Task: estimate the r²SCAN result for a single interstitial Ni atom in a-Nb2O5 (q = 0 e, averaged over the simulation cells) (remark: a learned potential made the glass; charge or spin leaves the guest in some cells; an electronic state is unsure).
Answer: Bader charge of Ni at the migration saddle point 0.77 e, total spin magnetic moment at the top of the migration barrier 0.0 Bohr magnetons, nearest-neighbor distance of Ni at the transition state of migration 1.92 Å and strain energy of the glass at the transition state of migration 0.97 eV

Task: estimate the r²SCAN result for a single interstitial Ni atom in a-GeO2 (total cell charge 0, mean over cells of the lowest-energy site) (remark: a learned potential made the glass).
Answer: Bader charge of Ni 1.33 e and total spin magnetic moment 2 Bohr magnetons

Q: What does r²SCAN give for a single interstitial Ni atom in a-ZrO2 (total cell charge +3, mean over cells of the lowest-energy site) (remark: a learned potential made the glass)?
A: The Bader charge of Ni is 1.42 e and the total spin magnetic moment is 1 Bohr magnetons.

Q: What does r²SCAN give for Ni dissolved interstitially in a-SiCN:H with 39% H (total cell charge 0, mean over cells of the lowest-energy site) (remark: the glass is a bond-switching model)?
A: The Bader charge of Ni is -0.22 e.

Q: What does r²SCAN give for vacancy-mediated migration of Ni in palladium silicide (P-62m) (substitutional on the Pd site, paired with V_Pd)?
A: The nickel Bader net charge in the minimum-energy state is -0.17 e, the magnetic moment of Ni in the lowest-energy state is 0 Bohr magnetons, the relaxation volume Ω_rel of the lowest-energy state is -7.2 Å^3, the shortest Ni-Si distance in the lowest-energy state is 2.33 Å and the shortest Ni-Pd distance in the lowest-energy state is 2.73 Å.

Q: What does r²SCAN give for vacancy-mediated migration of Ni in Ti2CN (I4_1/amd) (alloy with ordered site occupancy, diffusing atom at a Ti lattice site, forming a pair with a missing Ti atom)?
A: The q_Bader(Ni) at the transition state is 0.59 e, the magnetic moment of Ni at the transition state is 0.73 Bohr magnetons, the V_rel (saddle point) is 3.8 Å^3, the shortest Ni-C interatomic distance at the saddle point is 1.89 Å and the shortest Ni-N interatomic distance at the saddle point is 2.10 Å.

Task: estimate the r²SCAN result for an extra Ni atom in phosphosilicate glass with one P to eight Si (charge +2, mean over cells' lowest sites) (remark: the glass is a bond-switching model).
Answer: Bader charge of Ni 1.38 e and total spin magnetic moment 2 Bohr magnetons

Task: estimate the r²SCAN result for vacancy-mediated migration of Ni in ruthenium monosilicide (Pm-3m) (substitutional on the Ru site, paired with V_Ru).
Answer: nickel Bader net charge in the minimum-energy state -0.33 e, magnetic moment of Ni in the lowest-energy state 0 Bohr magnetons, relaxation volume Ω_rel of the lowest-energy state -6.9 Å^3, shortest Ni-Si distance in the lowest-energy state 2.50 Å and shortest Ni-Ru distance in the lowest-energy state 2.84 Å